Simulation summary

r2SCAN+rVV10 with PBEsol's Born charges and ε∞ predicts that Al-substituted perovskite BaTiO₃ (1 Al_Ti + 1 H_i per 8 f.u.) (minimum-energy configuration among those sampled, fully optimized, P1 symmetry, a ≤ b ≤ c in pseudocubic notation, monodomain, clamped-cell response at 0 K) (remark: this method missed its lab check; the cell is polar, so this may be a frozen ferroelectric's response) has a smallest principal component of the static permittivity tensor of 31.2, an intermediate principal value of the static permittivity tensor of 53.9 and a static dielectric constant κ along the highest-permittivity principal axis of 220.

DFT-PBEsol predicts that the 8-formula-unit perovskite SrHfO₃ cell containing 1 W in place of Hf and 1 vacant Sr site (minimum-energy configuration among those sampled, fully optimized, P1 symmetry, a ≤ b ≤ c in pseudocubic notation, monodomain, clamped-cell response at 0 K) (remark: the same calculation in r2SCAN+rVV10 missed its lab check; the cell is polar, so this may be a frozen ferroelectric's response) has a smallest principal component of the static permittivity tensor of 31.9, an intermediate principal value of the static permittivity tensor of 40.9 and a static dielectric constant κ along the highest-permittivity principal axis of 44.3.

DFT (LDA) predicts that perovskite-type SrZrO₃ co-doped on the Zr sublattice with 1 Sc and 1 Nb per 8 formula units (minimum-energy arrangement found, unstressed, SG P1̄, axes of the pseudocubic cell labeled a ≤ b ≤ c, single domain, T = 0 K, fixed strain) (remark: the same calculation in r2SCAN+rVV10 missed its lab check) has a smallest principal component of the static permittivity tensor of 35.2, an intermediate principal value of the static permittivity tensor of 35.8 and a static dielectric constant κ along the highest-permittivity principal axis of 39.5.

r2SCAN+rVV10 with PBEsol's Born charges and ε∞ gives Ruddlesden-Popper Sr4Ti3O10 with 2 Ca for Sr in 2 formula units (lowest arrangement found, stress-free, space group Pc, the ideal Ruddlesden-Popper cell's axes a ≤ b, single domain at 0 K and fixed strain) (remark: this method missed its lab check; the Ruddlesden-Popper cell can't hold tilts that may lower it; the cell is polar, so this may be a frozen ferroelectric's response) a smallest principal component of the static permittivity tensor of 38.3, an intermediate principal value of the static permittivity tensor of 138 and a static dielectric constant κ along the highest-permittivity principal axis of 154.

r2SCAN+rVV10 with PBEsol's Born charges and ε∞ predicts that the 8-formula-unit perovskite BaTiO₃ cell containing 2 Er in place of Ti and 1 vacant O site (minimum-energy configuration among those sampled, fully optimized, P1 symmetry, a ≤ b ≤ c in pseudocubic notation, monodomain, clamped-cell response at 0 K) (remark: this method missed its lab check) has a smallest principal component of the static permittivity tensor of 22.7, an intermediate principal value of the static permittivity tensor of 27.0 and a static dielectric constant κ along the highest-permittivity principal axis of 28.2.

DFT-PBEsol gives perovskite-phase BaTiO₃ with In occupying 1 of the Ti sites and F occupying 1 of the O sites in 8 formula units (minimum-energy configuration among those sampled, fully optimized, P1 symmetry, a ≤ b ≤ c in pseudocubic notation, monodomain, clamped-cell response at 0 K) (remark: the same calculation in r2SCAN+rVV10 missed its lab check; the cell is polar, so this may be a frozen ferroelectric's response) a smallest principal component of the static permittivity tensor of 28.3, an intermediate principal value of the static permittivity tensor of 38.2 and a static dielectric constant κ along the highest-permittivity principal axis of 50.8.

r2SCAN+rVV10 with PBEsol's Born charges and ε∞ gives perovskite CaTiO3 with 1 Ce for Ti in 8 formula units (stress-free, space group P1, pseudocubic axes a ≤ b ≤ c, single domain at 0 K and fixed strain) (remark: this method missed its lab check; the cell is polar, so this may be a frozen ferroelectric's response; r2SCAN+rVV10 overestimates undoped CaTiO3's permittivity) a smallest principal component of the static permittivity tensor of 56.9, an intermediate principal value of the static permittivity tensor of 64.2 and a static dielectric constant κ along the highest-permittivity principal axis of 69.9.

DFT (LDA) gives rutile TiO2 with 1 La for Ti and 1 interstitial Li in 16 formula units (lowest arrangement found, stress-free, space group P1, the ideal rutile cell's axes a ≤ b, single domain at 0 K and fixed strain) (remark: the same calculation in r2SCAN+rVV10 missed its lab check; the rutile cell is partly reconstructed; the rutile cell can't hold a distortion that may lower it; undoped rutile TiO2 comes out much too soft) a smallest principal component of the static permittivity tensor of 93.5, an intermediate principal value of the static permittivity tensor of 96.8 and a static dielectric constant κ along the highest-permittivity principal axis of 196.

r2SCAN+rVV10 with PBEsol's Born charges and ε∞ gives rutile TiO2 with 4 V for Ti and 1 Ti vacancy in 16 formula units (lowest arrangement found, stress-free, space group C2, the ideal rutile cell's axes a ≤ b, single domain at 0 K and fixed strain) (remark: this method missed its lab check; functionals disagree on how polar it is; the cell is polar, so this may be a frozen ferroelectric's response; undoped rutile TiO2 comes out much too soft) a smallest principal component of the static permittivity tensor of 147, an intermediate principal value of the static permittivity tensor of 179 and a static dielectric constant κ along the highest-permittivity principal axis of 200.

r2SCAN+rVV10 with PBEsol's Born charges and ε∞ predicts that rutile-phase TiO₂ in which, per 16 formula units, Sb occupies 4 of the Ti sites and 1 Ti site is left empty (minimum-energy arrangement found, unstressed, SG C2/m, parent rutile axes a ≤ b, single domain, T = 0 K, fixed strain) (remark: this method missed its lab check; the rutile cell can't hold a distortion that may lower it; functionals disagree over twofold along one direction; undoped rutile TiO2 comes out much too soft) has a smallest principal component of the static permittivity tensor of 57.0, an intermediate principal value of the static permittivity tensor of 60.4 and a static dielectric constant κ along the highest-permittivity principal axis of 127.

DFT (LDA) gives perovskite-type BaTiO₃ co-doped on the Ti sublattice with 1 Sc and 1 Nb per 8 formula units (Cm symmetry, lowest in energy of the configurations tested, zero-stress cell, axes a_pc ≤ b_pc ≤ c_pc, single domain at constant strain and 0 K) (remark: the same calculation in r2SCAN+rVV10 missed its lab check; the cell is polar, so this may be a frozen ferroelectric's response) a smallest principal component of the static permittivity tensor of 37.3, an intermediate principal value of the static permittivity tensor of 89.4 and a static dielectric constant κ along the highest-permittivity principal axis of 104.

DFT-PBEsol predicts that NaTaO₃ in its perovskite form (0% biaxially strained (110) film, P1̄ structure, pseudo-cubic axes a ≤ b, single-domain fixed-strain response at 0 K) (remark: the same calculation in r2SCAN+rVV10 missed its lab check; the soft mode is very sensitive to the pseudopotentials) has a smallest principal component of the static permittivity tensor of 145, an intermediate principal value of the static permittivity tensor of 158 and a static dielectric constant κ along the highest-permittivity principal axis of 205.

r2SCAN+rVV10 with PBEsol's Born charges and ε∞ gives perovskite-phase BaTiO₃ with La occupying 2 of the Ba sites and Ga occupying 2 of the Ti sites in 8 formula units (one SQS configuration, stress-free cell, SG Cm, axes ordered a ≤ b ≤ c (pseudocubic), single domain, 0 K, fixed strain) (remark: this method missed its lab check; the cell is polar, so this may be a frozen ferroelectric's response) a smallest principal component of the static permittivity tensor of 54.6, an intermediate principal value of the static permittivity tensor of 69.8 and a static dielectric constant κ along the highest-permittivity principal axis of 228.

DFT-PBEsol predicts that PbTiO₃ in its perovskite form ((111) film at -2% biaxial strain, space group P1, pseudocubic axes a ≤ b ≤ c, single domain at 0 K and fixed strain) (remark: the same calculation in r2SCAN+rVV10 missed its lab check; functionals give different space groups; the cell is polar, so this may be a frozen ferroelectric's response) has a smallest principal component of the static permittivity tensor of 37.2, an intermediate principal value of the static permittivity tensor of 224 and a static dielectric constant κ along the highest-permittivity principal axis of 293.

DFT (LDA) predicts that a TiO₂/ZrO₂ superlattice (rutile phase, (101) stacking) (P21/c, 2:2 cation planes per period, zero-stress geometry, ideal rutile frame, monodomain, fixed strain, 0 K) (remark: the same calculation in r2SCAN+rVV10 missed its lab check; undoped rutile TiO2 comes out much too soft) has a smallest principal component of the static permittivity tensor of 54.1, an intermediate principal value of the static permittivity tensor of 69.8 and a static dielectric constant κ along the highest-permittivity principal axis of 98.1.

DFT-PBEsol gives rock-salt MgO with 1 B on Mg sites and 1 N on O sites in a 16-formula-unit supercell (Cm symmetry, lowest in energy of the configurations tested, zero-stress cell, axes a_pc ≤ b_pc ≤ c_pc, single domain at constant strain and 0 K) (remark: the same calculation in r2SCAN+rVV10 missed its lab check; r2SCAN+rVV10 misses the rise in permittivity seen in real (Be,Mg)O films) a smallest principal component of the static permittivity tensor of 10.0, an intermediate principal value of the static permittivity tensor of 10.5 and a static dielectric constant κ along the highest-permittivity principal axis of 11.0.

r2SCAN+rVV10 with PBEsol's Born charges and ε∞ predicts that perovskite SrTiO3 with 1 Ba for Sr and 1 Zr for Ti in 8 formula units (one quasi-random cell, stress-free, space group R3, pseudocubic axes a ≤ b ≤ c, single domain at 0 K and fixed strain) (remark: this method missed its lab check; the cell is polar, so this may be a frozen ferroelectric's response; omits the quantum motion that keeps real SrTiO3 non-polar) has a smallest principal component of the static permittivity tensor of 62.8, an intermediate principal value of the static permittivity tensor of 104 and a static dielectric constant κ along the highest-permittivity principal axis of 104.

DFT (LDA) predicts that rutile TiO2 with 2 In for Ti and 1 W for Ti in 16 formula units (lowest arrangement found, stress-free, space group P1, the ideal rutile cell's axes a ≤ b, single domain at 0 K and fixed strain) (remark: the same calculation in r2SCAN+rVV10 missed its lab check; the rutile cell can't hold a distortion that may lower it; undoped rutile TiO2 comes out much too soft) has a smallest principal component of the static permittivity tensor of 67.6, an intermediate principal value of the static permittivity tensor of 119 and a static dielectric constant κ along the highest-permittivity principal axis of 203.

DFT-PBEsol gives perovskite-type SrZrO₃ co-doped on the Zr sublattice with 1 Mg and 2 Nb per 8 formula units (minimum-energy arrangement found, unstressed, SG P1̄, axes of the pseudocubic cell labeled a ≤ b ≤ c, single domain, T = 0 K, fixed strain) (remark: the same calculation in r2SCAN+rVV10 missed its lab check) a smallest principal component of the static permittivity tensor of 39.9, an intermediate principal value of the static permittivity tensor of 44.2 and a static dielectric constant κ along the highest-permittivity principal axis of 57.1.

r2SCAN+rVV10 with PBEsol's Born charges and ε∞ gives rock-salt BaO with 1 Mg for Ba in 16 formula units (stress-free, space group R3m, pseudocubic axes a ≤ b ≤ c, single domain at 0 K and fixed strain) (remark: this method missed its lab check; the cell is polar, so this may be a frozen ferroelectric's response) a smallest principal component of the static permittivity tensor of 34.3, an intermediate principal value of the static permittivity tensor of 35.3 and a static dielectric constant κ along the highest-permittivity principal axis of 35.3.